Calculated properties

Hf2Zr2N3 [#12] was studied in r²SCAN, where its mass density equals 10.19 g/cm^3, its energy relative to the most stable decomposition products equals 31 meV per atom, its atomization energy per atom equals 7.18 eV per atom and its DOS at the Fermi level equals 0.35 per eV per atom.
CaHf5O11 [Cmcm] was studied in r²SCAN, where its mass density equals 7.61 g/cm^3, its energy relative to the most stable decomposition products equals 74 meV per atom and its atomization energy per atom equals 7.52 eV per atom.
Within the bands' velocities (r2SCAN, with PBEsol's spin-orbit correction), Y3Zr2Sb3 [#123] (spin-orbit: if heavy) is found to have a plasma energy ħω_p calculated with r2SCAN, including any SOC shift of 2.94 eV.
Within r²SCAN, HoRh2Ge2 [#139] is found to have an E_f of -0.95 eV per atom.
Within r²SCAN, Sn3WO6 [#146] is found to have a mass density of 6.53 g/cm^3 and an atomization energy per atom of 5.17 eV per atom.
CuBe2GaS4 [I-42m] was studied in HSE06, where its computed bandgap energy equals 3.41 eV.
TaNiAl [#38] was studied in r²SCAN (remark: the magnetic order is undecided), where its net spin moment equals 0.00 μ_B/atom.
Within r2SCAN+rVV10, the Al4SnSb2Te (101) surface [#121] is found to have a surface energy of 0.82 J/m2.
Within Boltzmann equation in r2SCAN+U, Cu2CoSiO5 [#15] (temperature: 300) (remark: without scattering by spins) is found to have a directionally averaged κL at room temperature (BTE, r2SCAN+U) of 1.84 W/(m·K), a lattice thermal conductivity along the least conductive direction at room temperature (r2SCAN+U) of 1.30 W/(m·K) and a maximum-to-minimum directional phonon thermal conductivity ratio at room temperature from r²SCAN+U of 2.02.
AgMg2GaS4 [#121] was studied in r2SCANh (remark: without LO-TO splitting), where its top zone-centre optical mode equals 358 1/cm.
LaZnPO [#129] was studied in r2SCAN+rVV10, where its maximum acousto-optic figure of merit M2 for longitudinal waves equals 7.85 10⁻¹⁵ s³/kg, its maximum Brillouin figure of merit n⁷p²/(ρv) equals 448.1 10⁻⁹ m² s/kg, its pressure coefficient of the mean refractive index equals 5.05 10⁻³ per GPa and its maximum stress-optic coefficient equals 13.8 per TPa.
Within r2SCAN+rVV10, Lu4AgHg3 [#139] is found to have an E_f of -0.50 eV per atom.